First-principles data

We ran r2SCAN+rVV10 with HSE06 band edges on cubic aluminum phosphide (100) on top of α-Bi2Ti4O11(100) and found that its ΔE_v (AlP relative to Bi2Ti4O11) is 2.09 eV and its ΔE_c (AlP relative to Bi2Ti4O11) is 0.801 eV.